First-principles data

Rb3ThF7 (Cm); r2SCAN; ²²⁹Th quadrupolar coupling CQ 384.1 MHz
TlThF5 (P21/c); r2SCAN; ²²⁹Th quadrupolar coupling CQ 1208.1 MHz